amorphous HfO2 with 6.7 OH/nm², reaction Ge2H6 → GeH2(GeH3)* + H*, slab cell with a surface area of 1.19 nm² | r2SCAN+rVV10 (remark: one patch of a glass that a learned potential made; other bonds change too; the product is barely a minimum) | final-state (FS) bond length of the new Ge–O bond: 1.88 Å | final-state (FS) bond length of the new H–Hf bond: 1.95 Å
amorphous Al2O3 with 7.2 OH/nm², reaction GeCl4 → GeCl3* + Cl* (with one of the surface's OH pulled off it and onto the Ge, so that the unit has no bond to the surface), slab cell with a surface area of 1.11 nm² | r2SCAN+rVV10 (remark: a product has no bond to the surface, and might desorb; one patch of a glass that a learned potential made; the slab has a lower form) | final-state (FS) bond length of the new Ge–O bond: 1.74 Å | final-state (FS) bond length of the new Cl–Al bond: 2.15 Å